{"compound": "Zn2SnO4 (P4122):Mo_Sn 25%, 3.1×10²¹ cm⁻³", "system": "periodic array of neutral dopants, at the undoped r2SCAN lattice, no spin-orbit coupling", "method": "TASK on r²SCAN geometries", "remark": "not checked against measurements", "calculated centroid of the second-lowest majority-spin Mo-d-derived gap state relative to E_VBM [eV]": 2.79, "calculated bottom of the second-lowest majority-spin Mo d level in the gap (above the valence band edge) [eV]": 2.62, "calculated top of the second-lowest majority-spin Mo d level in the gap (above the valence band edge) [eV]": 2.98, "filling of the second-lowest spin-majority Mo d state in the bandgap [%]": 0.0, "share on Mo of the second-lowest majority-spin Mo d level in the gap [%]": 76}